- 1T-vanadium(IV) selenide [P-3m1, #164], vanadium-site La (La_V), on 1 of 9 sublattice sites: HSE06+D3(BJ) (remark: doubtful: this method may have relaxed the cell to another structure than the given one) density of states within about 0.4 eV of the Fermi level 0.160 states/eV per atom, spin polarisation near the Fermi level 51.02 %, net spin moment of the cell 12.96 μB, largest spin moment on one atom 1.841 μB